Calculated properties

Calculations on AlB3As4 (space group #25) (under 1.5 GPa pressure) with r2SCAN+D3(BJ) yield an atomic volume of 19.1 Å3/atom.
With PET-OMat-S (machine-learned potential), we obtain for NbTiMoN3 (space group Amm2) (+1.6% biaxial strain in the (001) plane, other dimensions held) an energy difference ΔE with respect to the unstrained lattice of 12.65 meV/atom and an average in-plane stress (tensile positive) of 11.86 GPa.
With LDA, we obtain for ordered GaTe0.25Se0.75 (space group #156) ([1-100], [0001] shear strain component = +1.5%) (remark: doubtful: the gap is so narrow that the bands may be inverted) a mh* (harmonic average over directions) of 0.098 m_0.
Calculations on ordered Si0.5Ge0.125Sn0.375 (space group #8) (-3% equibiaxial strain in (001)) with SevenNet-0 (machine-learned potential) (remark: doubtful: it relaxed to a cell whose proportions differ from the given one's by over 8%) yield an energy difference ΔE with respect to the unstrained lattice of 10.35 meV/atom and an average in-plane stress (tensile positive) of -2.169 GPa.
Calculations on Pb7S4Se3 (space group #166) (ordered, space group R-3m, 29% unlike pairs) with PBE yield a lattice parameter along the a axis of 4.307 angstrom, a lattice parameter c of 73.87 angstrom, a density of 7.620 g cm⁻³ and an average nearest-neighbor distance of 3.034 angstrom.
With MEAM (force field), we obtain for Ni6FeMn (space group #123) (-1% equibiaxial strain in (001)) an atomic volume of 11.2 Å3/atom.
Calculations on Li2NiF4 (space group Imma) with PBE+U yield a highest spin moment of any atom of 1.830 μ_B.
With r2SCAN, we obtain for SnTiPb2O6 (space group #123) a mh* (harmonic average over directions) of 0.538 m_0.